According to ωB97M-V//r2SCAN+rVV10, the reaction Al* + 3 F* + 2 Ga(NMe2)3(g) → AlF(NMe2)2(g) + 2 GaF(NMe2)2(g) at the added Al atom (originally bonded to 5 F) on alpha-AlF₃ (011̄2) slab with one surplus AlF₃ formula unit on the surface (1.92 nm² cell) (remark: r2SCAN+rVV10 missed its lab check on which materials etch) has an overall reaction energy, normalised to the number of atoms removed of 3.87 eV.